Formula & System & Method & Remark & Infrared intensity (per cell, field normal to the surface) [km/mol] \\
\hline
SiO$_2$(101) (α-cristobalite, 4.9 single silanols/nm²) & band of the umbrella of CH3 bonded to N (mixed with the antisymmetric deformation of CH3 bonded to N; 6 modes per cell) at the reacting site after the step La-O-H* + Hf(NMe2)4 → La-O-Hf(NMe2)3* + HNMe2 (earlier: LaCp3 binds at O-H and loses Cp as CpH, then H2O replaces the grafted group's Cp with OH, releasing CpH (twice)), A$_{cell}$ = 1.6 nm² & r2SCAN+rVV10 & not checked against measurements; other bonds also changed, which the equation doesn't show; the product may have lower forms & 2.0 \\